EV93 run on ordered Hg0.4Mg0.6S0.8Se0.2 (space group R3m) finished: me* = 0.21 m_e
PBEsol run on sodium yttrium lanthanum oxide (Na2YLaO4) (space group P2/m) finished: me* = 0.45 m_e
HSE06 run on Cd5ZnSSe5 (space group P3m1), -1% equibiaxial strain in (0001) finished: me* = 0.13 m_e
HSE06 run on lead mercury telluride (PbHg3Te4) (space group P-43m) finished: me* = 0.20 m_e
r²SCAN+rVV10 run on In4Al3P6Sb (space group R3m) finished: me* = 0.13 m_e
rVV10 run on C4H12Si (space group Pnma) finished: me* = 0.58 m_e
r²SCAN+rVV10 run on C10H6Cl2N2S2 (space group P-1), at 4 GPa finished: me* = 0.73 m_e
MVS run on HgZn5Se2Te4 (space group P3m1) finished: me* = 0.20 m_e
r²SCAN+D3(BJ) run on Ga3Se2S (space group P3m1), -0.75% equibiaxial strain in (0001) (remark: doubtful) finished: me* = 0.53 m_e
HSE06 run on Al6P4SbAs (space group C222) (remark: doubtful) finished: me* = 0.31 m_e
PBEsol run on barium lanthanum niobium oxide (BaLa2Nb2O9) (space group I4/mmm), +0.5% strain applied along the [100] axis finished: me* = 0.42 m_e
BEEF-vdW run on magnesium cadmium zinc telluride (Mg3Cd2ZnTe6) (space group P-4m2) finished: me* = 0.13 m_e
rMS-RPBEl run on IrTeBr (space group C2/m) finished: me* = 0.45 m_e
HSE06 run on LiIrSi2O6 (space group R3) finished: me* = 0.63 m_e
PBEsol run on LaCdPS (space group R-3m) finished: me* = 0.18 m_e
r²SCAN run on Cs2AlInC4O12 (space group P-1) (remark: doubtful) finished: me* = 1.10 m_e
PBEsol run on BaPb2Te2Se (space group Immm) finished: me* = 0.18 m_e
PBEsol+D3(BJ) run on HAlSO5 (space group C2/c) finished: me* = 0.50 m_e
LDA run on S2As2O9 (space group P21/c) finished: me* = 1.43 m_e
HSE06 run on A-type yttrium sesquioxide, -2% strain applied along the [11-20] axis finished: me* = 0.76 m_e
PBEsol run on barium scandium aluminum oxide (Ba2ScAl3O8) (space group P3) finished: me* = 0.45 m_e
r²SCAN run on cadmium scandium aluminum oxide (Cd2Sc3AlO8) (space group R-3m), lattice parameters set to Zn2Sc3AlO8 values finished: me* = 0.40 m_e
r²SCAN+rVV10 run on lithium lanthanum iron oxide (LiLa2FeO6) (space group R-3), -3% equibiaxial strain in (11-20) (remark: not the ground state; doubtful) finished: me* = 1.36 m_e
LAK run on gold molybdenum oxide (Au2MoO4) (space group Fd-3m) finished: me* = 1.41 m_e
vdW-DF-C09 run on Mg2Pb4I11Br (space group Pm) finished: me* = 0.29 m_e
PBEsol run on barium bismuth chloride (Ba2BiCl) (space group R-3m) finished: me* = 0.37 m_e
PBEsol run on Cu2HfSSe2 (space group C2/m) finished: me* = 1.01 m_e
HSE06 run on C2H8ZnN2O4Te2 (space group P2_1/c), pressurized to 8 GPa (remark: doubtful) finished: me* = 0.86 m_e
PBEsol run on ordered Mg0.5Cd0.25Zn0.25Te (space group I-42m), +1% equibiaxial strain in (001) finished: me* = 0.12 m_e
GLLB-SC run on β-Ge3N4 (space group P63/m) finished: me* = 0.26 m_e
AM05 run on barium tin telluride (Ba2SnTe3) (space group C2/c), -0.75% equibiaxial strain in (001) finished: me* = 0.28 m_e
PBEsol run on HgIn4Sb4Te (space group R3m), lattice parameters set to HgIn4As4Te values (remark: doubtful: the gap is so narrow that the bands may be inverted) finished: me* = 0.02 m_e